bare Cu(111), reaction [C4H9O3P]H* + Hf(OtBu)4 → [C4H9O3P]Hf(OtBu)3* + tBuOH (Hf(OtBu)4 = tetrakis(tert-butoxo)hafnium) at a full inhibitor layer of butylphosphonic acid (bound by BuPO3H2 → PC4H10O3* + ½ H2; 5.4 per nm²), less one molecule per cell,, 1.48 nm² cell, gas at 10 Pa | transition-state theory on optB88-vdW//r2SCAN+rVV10 (remark: not checked against measurements; a higher saddle may lie on the way; an unconfirmed saddle; the reference layer relaxed to a lower form; with estimated vibrations) | Arrhenius activation energy of the reaction from the adsorbed state (250 °C) 2.77 eV | log10 of the rate constant of the reaction from the adsorbed state in s⁻¹ (250 °C) -14.0 | log10 of the reaction probability per collision (250 °C) -25.2
amorphous Ta₂O₅ with 4.7 OH/nm², reaction O-H* + Ru(PhEt)(Et-chd) → O-Ru(PhEt)(Et-chd·H)* (Ru(PhEt)(Et-chd) = (1-ethyl-1,4-cyclohexadiene)(ethylbenzene)ruthenium), at a gas pressure of 10 Pa, in a 1.27 nm² simulation cell | transition-state theory on HSE06-D3(BJ)//r2SCAN+rVV10 (remark: r2SCAN+rVV10 missed its lab check on sticking probabilities; a lower path may exist; a structure isn't fully relaxed; one patch of a glass that a learned potential made; the slab has a lower form; with estimated vibrations) | Arrhenius activation energy of the reaction from the adsorbed state (250 °C) 0.68 eV | log10 of the rate constant of the reaction from the adsorbed state in s⁻¹ (250 °C) 5.1 | log10 of the forward rate per site in s⁻¹, ignoring the reverse reaction (250 °C) 4.1
bare Ru(0001), reaction [C6H5N]H* + Hf(OtBu)4 → [C6H5N]Hf(OtBu)3* + tBuOH (Hf(OtBu)4 = tetrakis(tert-butoxo)hafnium) at a full inhibitor layer of aniline (bound by aniline → C6H6N* + ½ H2; 1.9 per nm²), 1.57 nm² cell, gas at 10 Pa | transition-state theory on rev-vdW-DF2//r2SCAN+rVV10 (remark: not checked against measurements; with estimated vibrations) | Arrhenius activation energy of the reaction from the adsorbed state (250 °C) 0.63 eV | log10 of the rate constant of the reaction from the adsorbed state in s⁻¹ (250 °C) 7.0 | log10 of the reverse rate constant in s⁻¹ (250 °C) 8.3 | Arrhenius activation energy of desorption of the gaseous product (250 °C) 0.73 eV | log10 of the rate constant of desorption of the gaseous product in s⁻¹ (250 °C) 7.4 | log10 of the reaction probability per collision (250 °C) -6.4
TiN(111), with a full layer of O in the places of the next N, and H on one O in three, reaction OH* + BuSH → SBu* + H2O (BuSH = butanethiol), 0.93 nm² cell, gas at 10 Pa | transition-state theory on optB88-vdW//r2SCAN+rVV10 (remark: r2SCAN+rVV10 missed its lab check on sticking probabilities) | Arrhenius activation energy of the reaction from the adsorbed state (250 °C) 2.99 eV | log10 of the rate constant of the reaction from the adsorbed state in s⁻¹ (250 °C) -16.7 | log10 of the reverse rate constant in s⁻¹ (250 °C) -8.5 | log10 of the reaction probability per collision (250 °C) -26.1
amorphous Al₂O₃ with 7.2 OH/nm², reaction O-H* + MoO2Cl2 → O-MoO2Cl* + HCl at a full inhibitor layer of HCOOH (bound by HCOOH + OH* → CHO2* + H2O; 4.5 per nm²), less one molecule per cell,, at a gas pressure of 10 Pa, in a 1.11 nm² simulation cell | transition-state theory on optB88-vdW//r2SCAN+rVV10 (remark: not checked against measurements; an unconfirmed saddle; one patch of a glass that a learned potential made; the slab has a lower form; with estimated vibrations) | Arrhenius activation energy of the reaction from the adsorbed state (400 °C) 1.18 eV | log10 of the rate constant of the reaction from the adsorbed state in s⁻¹ (400 °C) 4.4 | log10 of the reverse rate constant in s⁻¹ (400 °C) 9.5 | log10 of the reaction probability per collision (400 °C) -7.0
a-Si₃N₄ with an areal density of 4.3 per nm² for NH₂ and 4.3 per nm² for NH, reaction N-H* + Ru(C6H6)(chd) → N-Ru(C6H6)(chd·H)* (Ru(C6H6)(chd) = (benzene)(1,3-cyclohexadiene)ruthenium) at a full inhibitor layer of acetic acid (bound by AcOH + NH2* → C2H3O2* + NH3; 4.3 per nm²), at a gas pressure of 10 Pa, in a 1.16 nm² simulation cell | transition-state theory on r2SCAN+rVV10 (remark: not checked against measurements; a spectator ligand has slipped on or left its metal; its edge-sharing tetrahedra may be unusually reactive; one patch of a glass that a learned potential made; the slab has a lower form; with estimated vibrations) | Arrhenius activation energy of the reaction from the adsorbed state (250 °C) 1.99 eV | log10 of the prefactor of the reaction from the adsorbed state in s⁻¹ (250 °C) 13.3 | log10 of the rate constant of the reaction from the adsorbed state in s⁻¹ (250 °C) -5.9 | log10 of the reverse rate constant in s⁻¹ (250 °C) 11.3 | log10 of the forward rate per site in s⁻¹, ignoring the reverse reaction (250 °C) -13.0
amorphous SiO2 with 4.1 OH per nm², reaction O-H* + Ru(EtCp)2 → O-Ru(EtCp)* + EtCpH (Ru(EtCp)2 = bis(ethylcyclopentadienyl)ruthenium) at a full inhibitor layer of trimethoxy(phenyl)silane (bound by SiPh(OMe)3 + H* → SiC8H11O2* + CH4O; 2.1 per nm²), 1.45 nm² cell, gas at 10 Pa | transition-state theory on r2SCAN+rVV10 (remark: not checked against measurements; one patch of a glass that a learned potential made; the slab has a lower form; with estimated vibrations) | Arrhenius activation energy of the reaction from the adsorbed state (250 °C) 2.80 eV | log10 of the prefactor of the reaction from the adsorbed state in s⁻¹ (250 °C) 11.1 | log10 of the rate constant of the reaction from the adsorbed state in s⁻¹ (250 °C) -15.9 | log10 of the reverse rate constant in s⁻¹ (250 °C) 4.9 | Arrhenius activation energy of desorption of the gaseous product (250 °C) 0.53 eV | log10 of the prefactor of desorption of the gaseous product in s⁻¹ (250 °C) 17.7
clean tungsten (110) surface, reaction Zr(NMe2)4 → C8H23N4Zr* + H* (by C-H scission; Zr(NMe2)4 = tetrakis(dimethylamido)zirconium) at a full inhibitor layer of acetylacetone (enol) (bound by Hacac → C5H7O2* + ½ H2; 2.7 per nm²), at a gas pressure of 10 Pa, in a 1.48 nm² simulation cell | transition-state theory on r2SCAN+rVV10 (remark: not checked against measurements; an unconfirmed saddle; with estimated vibrations) | Arrhenius activation energy of the reaction from the adsorbed state (250 °C) 1.83 eV | log10 of the prefactor of the reaction from the adsorbed state in s⁻¹ (250 °C) 8.0 | log10 of the rate constant of the reaction from the adsorbed state in s⁻¹ (250 °C) -9.7 | log10 of the reaction probability per collision (250 °C) -22.2
amorphous HfO₂ with 6.7 OH/nm², reaction OH* + MeSH → SMe* + H2O (MeSH = methanethiol), at a gas pressure of 10 Pa, in a 1.19 nm² simulation cell | transition-state theory on rev-vdW-DF2//r2SCAN+rVV10 (remark: this method missed its lab check on sticking probabilities; an unconfirmed saddle; one patch of a glass that a learned potential made; the saddle may be that of another motion; with estimated vibrations) | Arrhenius activation energy of the reaction from the adsorbed state (250 °C) 0.42 eV | log10 of the rate constant of the reaction from the adsorbed state in s⁻¹ (250 °C) 9.4 | log10 of the reaction probability per collision (250 °C) -2.7
a-WO₃ surface (4.1 OH nm⁻²) representing the native oxide of tungsten, reaction O-[C3H9Si]* + Hf(NMe2)4 → O-Hf(NMe2)3* + [C3H9Si]NMe2 (Hf(NMe2)4 = tetrakis(dimethylamido)hafnium) at a full inhibitor layer of (dimethylamino)trimethylsilane (bound by SiMe3(NMe2) + H* → SiC3H9* + C2H7N; 2.7 per nm²), at a gas pressure of 10 Pa, in a 1.46 nm² simulation cell | transition-state theory on HSE06-D3(BJ)//r2SCAN+rVV10 (remark: not checked against measurements; a lower path may exist; a surface atom is drawn up, over an unknown barrier; an unconfirmed saddle; one patch of a glass that a learned potential made; with estimated vibrations) | Arrhenius activation energy of the reaction from the adsorbed state (250 °C) 2.31 eV | log10 of the rate constant of the reaction from the adsorbed state in s⁻¹ (250 °C) -12.7 | log10 of the reverse rate constant in s⁻¹ (250 °C) 2.7 | log10 of the reaction probability per collision (250 °C) -25.6
bare Mo(110), reaction Mo(PhEt)2 → C16H19Mo* + H* (by C-H scission; Mo(PhEt)2 = bis(ethylbenzene)molybdenum) at a full inhibitor layer of butanethiol (bound by BuSH → C4H9S* + ½ H2; 5.9 per nm²), 1.54 nm² cell, gas at 10 Pa | transition-state theory on rev-vdW-DF2//r2SCAN+rVV10 (remark: not checked against measurements; from a constrained structure, not a true saddle; the inhibitors move aside, over an unknown barrier; with estimated vibrations) | Arrhenius activation energy of the reaction from the adsorbed state (250 °C) 4.45 eV | log10 of the rate constant of the reaction from the adsorbed state in s⁻¹ (250 °C) -30.4
bare Co(0001), reaction MoCl5 → MoCl4* + Cl* at a full inhibitor layer of acetic acid (bound by AcOH → C2H3O2* + ½ H2; 6.8 per nm²), 1.47 nm² cell, gas at 10 Pa | transition-state theory on rev-vdW-DF2//r2SCAN+rVV10 (remark: not checked against measurements; each molecule is taken to wait as the bound ion; from a constrained structure, not a true saddle; the adsorbed precursor is ionized, so this holds only at about one per cell; the inhibitors move aside, over an unknown barrier; with estimated vibrations) | Arrhenius activation energy of the reaction from the adsorbed state (400 °C) 1.90 eV | log10 of the rate constant of the reaction from the adsorbed state in s⁻¹ (400 °C) -2.1 | log10 of the forward rate per site in s⁻¹, ignoring the reverse reaction (400 °C) -6.0
hydroxylated monoclinic ZrO₂ (1̄11) surface with a bridging OH density of 4.5 nm⁻², reaction O-H* + MoO2Cl2 → O-MoO2Cl* + HCl, at a gas pressure of 10 Pa, in a 1.33 nm² simulation cell | transition-state theory on rev-vdW-DF2//r2SCAN+rVV10 (remark: this method missed its lab check on sticking probabilities; a higher saddle may lie on the way; includes a rearrangement of the surface; the saddle covers only part of the step) | Arrhenius activation energy of the reaction from the adsorbed state (250 °C) 0.51 eV | log10 of the rate constant of the reaction from the adsorbed state in s⁻¹ (250 °C) 7.4
Si₀.₅Ge₀.₅(100)-2×1 surface with one hydrogen atom bonded to each end of every dimer, reaction BuSH → SBu* + H* (by S-H scission, opening one of the surface's Si-Ge bonds; BuSH = butanethiol), at a gas pressure of 10 Pa, in a 1.22 nm² simulation cell | transition-state theory on optB88-vdW//r2SCAN+rVV10 (remark: r2SCAN+rVV10 missed its lab check on sticking probabilities; a higher saddle may lie on the way; one random arrangement of the alloy; the saddle covers only part of the step) | Arrhenius activation energy of the reaction from the adsorbed state (250 °C) 1.02 eV | log10 of the rate constant of the reaction from the adsorbed state in s⁻¹ (250 °C) 1.6 | log10 of the reverse rate constant in s⁻¹ (250 °C) -0.6 | log10 of the forward rate per site in s⁻¹, ignoring the reverse reaction (250 °C) -6.7
Cu2O(100) with 5.6 bridging OH per nm² (a model of copper's native oxide), reaction MoO2Br2 → MoO2Br* + Br* (with one of the surface's OH pulled off it and onto the Mo), 1.43 nm² cell, gas at 10 Pa | transition-state theory on optB88-vdW//r2SCAN+rVV10 (remark: r2SCAN+rVV10 missed its lab check on sticking probabilities; an electron probably moves on adsorption; its electronic state is in doubt) | Arrhenius activation energy of the reaction from the adsorbed state (250 °C) 0.33 eV | log10 of the rate constant of the reaction from the adsorbed state in s⁻¹ (250 °C) 9.7 | log10 of the forward rate per site in s⁻¹, ignoring the reverse reaction (250 °C) 4.1
wurtzite CoO(0001) with 5.7 bridging OH per nm² (a model of cobalt's native oxide), reaction Ru(EtCp)2 → C14H17Ru* + H* (by C-H scission, and then H2O leaves to the gas; Ru(EtCp)2 = bis(ethylcyclopentadienyl)ruthenium) at a full inhibitor layer of acetylacetone (enol) (bound by Hacac + OH* → C5H7O2* + H2O; 2.8 per nm²), less one molecule per cell,, 1.40 nm² cell, gas at 10 Pa | transition-state theory on optB88-vdW//r2SCAN+rVV10 (remark: not checked against measurements; an unconfirmed saddle; this method nearly closes the oxide's gap; with estimated vibrations) | Arrhenius activation energy of the reaction from the adsorbed state (250 °C) 1.11 eV | log10 of the rate constant of the reaction from the adsorbed state in s⁻¹ (250 °C) 2.1 | log10 of the reverse rate constant in s⁻¹ (250 °C) 12.1 | log10 of the reaction probability per collision (250 °C) -8.8